## interstitial B at the coincidence interface of Al3Sc(111) with O-terminated α-quartz SiO2(0001), one solute atom per 0.87 nm², matched at 3:4 surface cells, rotated by 30°, SiO2 strained by 1.7% and 1.7%
RPBE results
remark: not checked against measurements; an idealized interface, with no sites tried inside the SiO2; the partner has distorted; depends on the coverage, as the displaced atoms near their own image; may depend strongly on the coverage; a lower structure may exist
segregation energy at the most stable site, relative to an interstitial site in bulk Al₃Sc (negative = favourable): -1.80 eV